crystal, space group, case, functional, result
CrVO3, R3c, +4.5% shear strain between [1-100] and [11-20], DFT (PBEsol), mean density of states in a window of roughly ±0.2 eV centred on EF 0.505 states/eV per atom; spin polarisation near the Fermi level -100 %; largest single-site spin moment (m_max) 2.465 μ_B
Ga5 Ge1 Pb2, P3m1, -, MS2, mean density of states in a window of roughly ±0.2 eV centred on EF 0.417 states/eV per atom
Ni1 Si4 Ti3, Pmm2, at 16 GPa, r2SCAN meta-GGA, mean density of states in a window of roughly ±0.2 eV centred on EF 0.582 states/eV per atom
Ag1 In3, I4/mmm, +1% biaxial strain in the (001) plane, DFT-LDA, mean density of states in a window of roughly ±0.2 eV centred on EF 0.408 states/eV per atom; average band velocity magnitude at EF 12.76 10⁵ m/s; elastic strain energy 1.388 meV/atom; mean in-plane normal stress in the tension-positive convention 0.962 GPa